Calculated properties

We ran RPBE//rev-vdW-DF2 on HCl adsorbed on (100)-oriented, Co/Si-terminated CoSi after prior adsorption of 15.4 H atoms per nm² (1.17 nm² of surface per periodic cell) (remark: the same calculation in rev-vdW-DF2 missed its lab check on clean surfaces) and found that its ΔE_ads (negative for stable adsorption) is 0.03 eV.
We ran RPBE//rev-vdW-DF2 on HCOO adsorbed on Ru(0001) precovered with 5.9 O per nm² (1.02 nm² cell) (remark: the same calculation in rev-vdW-DF2 missed its lab check on clean surfaces) and found that its formation energy relative to H₂O(g), CH₄(g) and H₂(g) is 1.80 eV and its ΔΔE_ads vs. clean surface (positive = weaker binding) is 0.23 eV.
When perovskite-type BaTiO₃ incorporating 1 In on the Ti sublattice and 1 H in the interstices per 8 formula units (most favorable arrangement found, P1 symmetry, no external stress) is calculated with r2SCAN+rVV10 (remark: not checked against measurements), the ECoN(Ti) is 4.9, the largest Ti displacement magnitude u_max from ideal positions is 0.26 Å, the average distance from In to its bonded neighbors is 2.158 Å, the shortest In–X bond (X = any bonded atom) is 2.143 Å, the ECoN(In) is 6 and the largest In displacement magnitude u_max from ideal positions is 0.06 Å.
When the reaction GaCl3(g) → GaCl2* + Cl* (dissociative adsorption; GaCl2 goes to the As atom and Cl to the Ga atom) at the two atoms of one dimer (bare Ga and bare As) on c(4×4)α reconstruction of clean GaAs(001) (central dimer of the block, 1.28 nm² surface cell) is calculated with transition-state theory on RPBE//r2SCAN+rVV10 (remark: r2SCAN+rVV10 missed its lab check on barriers), the log10 k (s⁻¹) for barrier crossing from the adsorbed state, 400 °C is 10.2, the log10 k (s⁻¹) for barrier crossing from the adsorbed state, 550 °C is 10.6 and the log10 k (s⁻¹) for barrier crossing from the adsorbed state, 700 °C is 10.9.
We ran r2SCAN+rVV10 on the etch step (*N)SiF3 + SF4(g) → *N(SF3) + SiF4(g) (SF4 breaking the last Si-N back bond; once the site has reacted with 2 HF; the site also has a dative bond) on β-Si3N4(0001) with 6.0 NH2 and 6.0 NH per nm² (1.50 nm² cell) (remark: this method missed its lab check on barriers; a higher saddle may lie on the way; other bonds change too; the reference surface relaxed to a lower form; the saddle covers only a later part of the step) and found that its forward barrier from the adsorbed state is 1.71 eV and its transition-state energy relative to the separated reactants is 1.10 eV.
When the homogeneous gas-phase conversion of YCl₃ to Y(N(CH₃)₂)Cl₂ by ligand exchange with Al(N(CH₃)₂)3 releasing Al(N(CH₃)₂)2Cl is calculated with r2SCAN-D4//ωB97X-D3(BJ) (remark: not checked against measurements), the ΔHr(T = 298 K) is 23.1 kJ/mol.
When the S–F complex (S_N–F_N) in wurtzite GaN [P6₃mc] (spin magnetic moments of 0 and 1 μB in charge states +3 and +2, respectively, metastable in charge state +3) is calculated with HISS (remark: one charge is never the lowest (negative U); the pair isn't bound at some charges; one vibration describes it poorly; such barriers missed their lab check, and real ones can be far lower), the classical barrier to hole trapping by the defect in charge state +2, from configuration-coordinate curves is 0.23 eV.
When vacancy-assisted Fe migration in cubic TiC [Fm3̄m] (substituting for Ti, as a complex with a vacant Ti site) is calculated with RPBE on r2SCAN geometries, the transition-state iron magnetic moment is 1.45 Bohr magnetons.